## Na3InP2O8 (C2/m)
SevenNet-0+D3(BJ) (machine-learned potential) results
lowest zone-centre optic mode frequency (negative when imaginary): 42.00 cm-1